Calculations on Mn2Ni3In [P-3m1] with DFT (r2SCAN) yield a max. atomic moment of 3.83 μB, a μ_0M_s of 1.41 T, a magnitude of the spin polarization at the Fermi level of 59 % and an energy by which FM order is favored over the best competing order of 17 meV per magnetic atom.

Calculations on Ca8Ni15O21(BO5)(O2)7 [P1] with r2SCAN+U (remark: the magnetic order is undecided) yield a max. atomic moment of 1.17 μB, a μ_0M_s of 0.04 T and an energy by which FM order is favored over the best competing order of -11 meV per magnetic atom.

Calculations on Mg24Zn4CrV3O32 [I4/mmm] with r2SCAN+U (remark: the magnetic order is undecided) yield a max. atomic moment of 3.14 μB, a μ_0M_s of 0.02 T and an energy by which FM order is favored over the best competing order of -53 meV per magnetic atom.

Calculations on Sr2GdRuO6 [P21/c] with DFT (r2SCAN) yield a max. atomic moment of 6.82 μB, a μ_0M_s of 0.00 T and an energy by which FM order is favored over the best competing order of -34 meV per magnetic atom.

With r2SCAN+rVV10, we obtain for GdCu16Cd7InSn7Te24S8 [Cm] (remark: the magnetic order is undecided) a max. atomic moment of 6.96 μB, a μ_0M_s of 0.05 T and an energy by which FM order is favored over the best competing order of 0.0 meV per magnetic atom.

Calculations on GdCuO2 [R-3m] with hybrid DFT (HSE06) yield a max. atomic moment of 6.88 μB, a μ_0M_s of 0.00 T and an energy by which FM order is favored over the best competing order of -3 meV per magnetic atom.

Calculations on Co8Al7 [P4/m] with DFT (r2SCAN) yield a max. atomic moment of 2.25 μB, a μ_0M_s of 0.23 T, a magnitude of the spin polarization at the Fermi level of 70 % and an energy by which FM order is favored over the best competing order of 11 meV per magnetic atom.

Calculations on CaCoN [P42/mmc] with DFT (r2SCAN) yield a max. atomic moment of 1.40 μB, a μ_0M_s of 0.00 T and an energy by which FM order is favored over the best competing order of -241 meV per magnetic atom.

With DFT (r2SCAN), we obtain for La11ScZn12Si12 [R32] (remark: the magnetic order is undecided) a max. atomic moment of 0.12 μB, a μ_0M_s of 0.04 T and a magnitude of the spin polarization at the Fermi level of 9 %.

Calculations on Na3Fe3Te2O12 [Ia-3d] with r2SCAN+U (remark: the magnetic order is undecided) yield a max. atomic moment of 3.78 μB, a μ_0M_s of 0.00 T and an energy by which FM order is favored over the best competing order of -34 meV per magnetic atom.

Calculations on GaCrSiO5 [Pnnm] with DFT (r2SCAN) yield a max. atomic moment of 2.33 μB, a μ_0M_s of 0.00 T and an energy by which FM order is favored over the best competing order of -33 meV per magnetic atom.

Calculations on Y4Ag3F18 [I-43m] with DFT (r2SCAN) (remark: the magnetic order is undecided) yield a max. atomic moment of 0.58 μB, a μ_0M_s of 0.04 T and an energy by which FM order is favored over the best competing order of -2 meV per magnetic atom.

Calculations on TiNbO3 [R-3] with DFT (r2SCAN) (remark: the magnetic order is undecided) yield a max. atomic moment of 0.23 μB, a μ_0M_s of 0.00 T, a magnitude of the spin polarization at the Fermi level of 0.00 % and an energy by which FM order is favored over the best competing order of -1 meV per magnetic atom.

Calculations on Ti3B2O [Cmmm] with DFT (r2SCAN) (remark: the magnetic order is undecided) yield a max. atomic moment of 0.26 μB, a μ_0M_s of 0.00 T, a magnitude of the spin polarization at the Fermi level of 0.00 % and an energy by which FM order is favored over the best competing order of -1.8 meV per magnetic atom.

Calculations on MnTaW6Se16 [Amm2] with r2SCAN+rVV10 yield a max. atomic moment of 2.22 μB, a μ_0M_s of 0.00 T and an energy by which FM order is favored over the best competing order of -56 meV per magnetic atom.

With DFT (r2SCAN), we obtain for Fe2Pd5Pt2 [C2/m] a max. atomic moment of 3.45 μB, a μ_0M_s of 0.81 T, a magnitude of the spin polarization at the Fermi level of 59 % and an energy by which FM order is favored over the best competing order of 51.7 meV per magnetic atom.

Calculations on Ruddlesden-Popper Ba2RuO4 with DFT (r2SCAN) (remark: the magnetic order is undecided) yield a max. atomic moment of 1.14 μB, a μ_0M_s of 0.22 T, a magnitude of the spin polarization at the Fermi level of 92 % and an energy by which FM order is favored over the best competing order of 2 meV per magnetic atom.

With DFT (r2SCAN), we obtain for Co2NiPt3 [P-3m1] (remark: the magnetic order is undecided) a max. atomic moment of 2.17 μB, a μ_0M_s of 0.87 T, a magnitude of the spin polarization at the Fermi level of 59 % and an energy by which FM order is favored over the best competing order of 0.0 meV per magnetic atom.

With DFT (r2SCAN), we obtain for Ti6TaPd9 [Pmma] (remark: the magnetic order is undecided) a max. atomic moment of 0.76 μB, a μ_0M_s of 0.19 T, a magnitude of the spin polarization at the Fermi level of 17 % and an energy by which FM order is favored over the best competing order of 0.0 meV per magnetic atom.

With hybrid DFT (HSE06), we obtain for NaReO3 [P21/m] a max. atomic moment of 0.39 μB and a μ_0M_s of 0.00 T.

With DFT (r2SCAN), we obtain for Tl2InTi15O12Te6 [P4/mmm] (remark: the magnetic order is undecided) a max. atomic moment of 0.63 μB, a μ_0M_s of 0.00 T, a magnitude of the spin polarization at the Fermi level of 0.00 % and an energy by which FM order is favored over the best competing order of -34 meV per magnetic atom.

Calculations on Li2MnHfO4 [P41] with r2SCAN+U yield a max. atomic moment of 4.18 μB, a μ_0M_s of 0.00 T and an energy by which FM order is favored over the best competing order of -30 meV per magnetic atom.

With DFT (r2SCAN), we obtain for CrSnSbO6 [P42nm] a max. atomic moment of 2.43 μB, a μ_0M_s of 0.00 T and an energy by which FM order is favored over the best competing order of -2 meV per magnetic atom.

Calculations on TiNi2Cu [P63/mmc] with DFT (r2SCAN) yield a max. atomic moment of 0.21 μB, a μ_0M_s of 0.09 T, a magnitude of the spin polarization at the Fermi level of 9 % and an energy by which FM order is favored over the best competing order of 5 meV per magnetic atom.